Calculated properties

DFT-r2SCAN predicts that NdPtSn (P6̄2m, hexagonal) has a wavelength at the reflectance minimum of 500 nm and a R_min at the reflectivity dip of 43 %.
r2SCAN+rVV10 predicts that AA-stacked graphite (C) has a wavelength at the reflectance minimum of 460 nm and a R_min at the reflectivity dip of 22 %.
DFT-r2SCAN gives Ca2Ir2Sn (Immm) a wavelength at the reflectance minimum of 510 nm and a R_min at the reflectivity dip of 41 %.
DFT-r2SCAN gives SrCoIrP₂ (I4̄m2, tetragonal) a wavelength at the reflectance minimum of 480 nm and a R_min at the reflectivity dip of 34 %.
DFT-r2SCAN gives Mg₄Ni₅Sb₄ (R3m, rhombohedral) a wavelength at the reflectance minimum of 570 nm and a R_min at the reflectivity dip of 28 %.
r2SCAN+rVV10 gives Sr₉Bi₃N₂ (P3̄m1, trigonal) a wavelength at the reflectance minimum of 700 nm and a R_min at the reflectivity dip of 13 %.
DFT-r2SCAN gives Y₂Pt₄AgAl₃ (P4̄m2, tetragonal) a wavelength at the reflectance minimum of 400 nm and a R_min at the reflectivity dip of 36 %.
DFT-r2SCAN predicts that Li₂Mg₂NiPtIn₂ (P4̄m2, tetragonal) has a wavelength at the reflectance minimum of 440 nm and a R_min at the reflectivity dip of 30 %.
DFT-r2SCAN gives Y4Rh3 (R-3m) a wavelength at the reflectance minimum of 410 nm and a R_min at the reflectivity dip of 35 %.
DFT-r2SCAN gives Ba₂Zn₂In (Cmmm, orthorhombic) a wavelength at the reflectance minimum of 580 nm and a R_min at the reflectivity dip of 60 %.
r2SCAN+rVV10 gives Y₈CTe₃S₃ (R3̄m, rhombohedral) a wavelength at the reflectance minimum of 410 nm and a R_min at the reflectivity dip of 22 %.
DFT-r2SCAN predicts that CaCuBN (P4/nmm, tetragonal) has a wavelength at the reflectance minimum of 450 nm and a R_min at the reflectivity dip of 20 %.